| crystal | symmetry | system | theory | remark | result |
|---|---|---|---|---|---|
| CuGaWMo₂O₈ | Cmc2₁ | - | r2SCAN | - | heat of formation -1.88 eV atom⁻¹ |
| copper aluminum silicide (Cu₃Al₄Si₄) | Ibam | - | PBEsol | - | cell volume per atom 14.4 A^3/atom |
| PbPoS3 | R3c | - | r2SCAN+rVV10 | - | net magnetic moment μ 0.00 Bohr magnetons per atom |
| lutetium yttrium carbide (Lu₂Y₂C₃) | I2₁3 | (100) facet | r2SCAN | may be polar | γ_surf 1.72 J/m2 |